First-principles data

Calculations on orthorhombic MgTe2O5 [No. 60] with G₀W₀@r2SCAN (with r2SCAN's spin-orbit coupling added) yield a calculated direct bandgap E_g,dir (G0W0 with SOC) of 4.04 eV and a calculated E_g,dir − E_g (G0W0+SOC) of 0.00 eV.

Calculations on La2Mo3O12 [C2/c] with DFT-r2SCAN yield a bulk modulus K of 59 GPa.

Calculations on ZrFe2Si2 [I4/mmm] with DFT-r2SCAN yield a density of 6.03 g/cc, an E_compound − E_competing phases of -11 meV per atom, an atomisation energy per atom of 5.43 eV/atom and a total density of states (TDOS) at E_F of 0.26 per eV per atom.

Calculations on a (001)-oriented tetragonal Pr2RuIrSi2 surface [No. 115] with RPBE yield a hydrogen adsorption energy calculated with the RPBE functional of -0.106 eV, a RPBE-calculated adsorption energy E_ads for CO of -1.06 eV and a RPBE-calculated ΔE_ads(H) − ΔE_ads(CO) of 0.95 eV.